Simulation summary

With RPBE, we obtain for the (121) surface of Sr3GaO in Imma (remark: on (121), next to Ga and Sr) a dissociative adsorption barrier of gas-phase N2 (RPBE) of 0.93 eV, a RPBE energy of the N2 dissociation transition state relative to the gas-phase molecule and clean surface of 0.93 eV and a final-state energy E_FS for N2 dissociation (adjacent fragments, RPBE) of -0.95 eV.
Calculations on the La2Si3(010) surface in Cmcm with RPBE (remark: on (010), next to La and Si) yield a dissociative adsorption barrier of gas-phase N2 (RPBE) of 0.62 eV, an activation barrier E_a for N2(ads) dissociation calculated with the RPBE functional of 1.01 eV, a RPBE energy of the N2 dissociation transition state relative to the gas-phase molecule and clean surface of 0.62 eV and a final-state energy E_FS for N2 dissociation (adjacent fragments, RPBE) of -1.34 eV.
Calculations on the ScNi4Ge(110) surface in Cccm with RPBE (remark: on the Sc2NiGe side of (110), nearest to Ni) yield a dissociative adsorption barrier of gas-phase N2 (RPBE) of 0.20 eV, an activation barrier E_a for N2(ads) dissociation calculated with the RPBE functional of 1.72 eV and a RPBE energy of the N2 dissociation transition state relative to the gas-phase molecule and clean surface of 0.20 eV.
Calculations on the ScTiCo2Si2(001) surface in P21/m with RPBE (remark: on (001), next to Co and Sc) yield a dissociative adsorption barrier of gas-phase N2 (RPBE) of 0.05 eV.
With RPBE, we obtain for the orthorhombic dicobalt phosphide(210) surface (remark: on (210), next to Co and P) a dissociative adsorption barrier of gas-phase N2 (RPBE) of 2.29 eV, an activation barrier E_a for N2(ads) dissociation calculated with the RPBE functional of 2.54 eV, a RPBE energy of the N2 dissociation transition state relative to the gas-phase molecule and clean surface of 2.29 eV and a final-state energy E_FS for N2 dissociation (adjacent fragments, RPBE) of 0.70 eV.
With RPBE, we obtain for the tantalum phosphide(112) surface in I41md (remark: on the Ta side of (112), next to P and Ta) a dissociative adsorption barrier of gas-phase N2 (RPBE) of 1.02 eV, an activation barrier E_a for N2(ads) dissociation calculated with the RPBE functional of 1.84 eV, a RPBE energy of the N2 dissociation transition state relative to the gas-phase molecule and clean surface of 1.02 eV and a final-state energy E_FS for N2 dissociation (adjacent fragments, RPBE) of -0.22 eV.
Calculations on the Cr2CoB2(211) surface in Immm with RPBE (remark: on (211), nearest to B and Cr) yield a dissociative adsorption barrier of gas-phase N2 (RPBE) of 0.62 eV, an activation barrier E_a for N2(ads) dissociation calculated with the RPBE functional of 1.04 eV, a RPBE energy of the N2 dissociation transition state relative to the gas-phase molecule and clean surface of 0.62 eV and a final-state energy E_FS for N2 dissociation (adjacent fragments, RPBE) of -1.18 eV.